DFT results

SnTaSe2 (space group No. 187) by N12 -> mean atomic volume 22.7 Å³/atom
PbFr2Cl4 (space group No. 139) by r2SCAN+SOC -> mean atomic volume 40.5 Å³/atom
HfBaAs2O8 (space group No. 147) by r²SCAN -> mean atomic volume 15.5 Å³/atom
Zn2Ca2O2SeTe (space group No. 156) by PET-OMat-S (machine-learned potential) -> mean atomic volume 20.6 Å³/atom